First-principles data

Calculations on rhombohedral ordered In₀.₂Al₀.₈P (R3m) ((0001)-plane biaxial strain: -0.5%) with DFT-r2SCAN (remark: without LO-TO splitting) yield a highest phonon wavenumber at q = 0 (without LO–TO splitting) of 480 cm^-1.

Calculations on rhombohedral ordered In₀.₈Ga₀.₂P₀.₄Sb₀.₆ (R3m) with DFT-r2SCAN (remark: without LO-TO splitting) yield a highest phonon wavenumber at q = 0 (without LO–TO splitting) of 311 cm^-1.

With PET-OMAD-S (machine-learned potential), we obtain for tetragonal TiNb₅In₂ (I4/mmm) (remark: without LO-TO splitting) a highest phonon wavenumber at q = 0 (without LO–TO splitting) of 242 cm^-1.

Calculations on VGe2 (I4/mmm) with HSE12s+SOC (remark: without LO-TO splitting) yield a highest phonon wavenumber at q = 0 (without LO–TO splitting) of 262 cm^-1.